formula	system	method	remark	d_min(S_ads-Co_surf) [Å]
BuSH adsorbed on bare CoSi2(111), ending in a Si-Co-Si trilayer	coverage 0.91 per nm², intact	vdW-DF2	-	2.41
H2S adsorbed on the clean Co(0001) surface	coverage 1.19 per nm², intact	rev-vdW-DF2	at best metastable, as a reacted form is lower in r2SCAN+rVV10	2.21